WC run on ilmenite-type MgSiO3, (0001)-plane biaxial strain: +3% finished: calculated Eg^dir = 5.342 eV [expt.: unstrained MgSiO3 (enstatite, Pbca): band gap = 8.8 eV (300 K, normal-incidence specular reflectance)]
MACE-MPA-0 (machine-learned potential) run on CrAl2B6 (space group R-3m) finished: incompressibility = 278 GPa